Calculated properties

Compound & Symmetry & Method & Remark & Result & measured \\
\hline
Ge4SnSiN8 & R3m & PBEsol & - & mean electronic dielectric constant ε∞ 6.870; polarization-averaged long-wavelength refractive index 2.621 & - \\
ScInO3 & R3c & PBEsol & - & mean electronic dielectric constant ε∞ 4.800; polarization-averaged long-wavelength refractive index 2.191; birefringence (ne − no) -0.069 & - \\
ZrS2 & Pca2_1 & PBEsol & doubtful & mean electronic dielectric constant ε∞ 13.47; polarization-averaged long-wavelength refractive index 3.670 & ZrS2 (P-3m1): electronic permittivity 9.23 (in the basal plane, infrared reflectivity), refractive index 1.74 (along c) \\
cubic SrTiO3 & Pm-3m & PBEsol & - & mean electronic dielectric constant ε∞ 6.358 & electronic permittivity 6.1 (refractive index squared) \\